Calculated properties

Calculations on O interstitial in low-density amorphous InGaZnO<sub>4</sub> (5.24 g/cm³) (charge -2, as an oxide ion, with O bonded to Zn at 1.95 Å, Zn at 1.98 Å, In at 2.10 Å) with r2SCAN (remark: a learned potential made the glass) yield a largest harmonic vibrational wavenumber with only the defect atoms free to move of 566 cm^-1 and a net atomic charge of that O from Bader analysis of -1.26 e.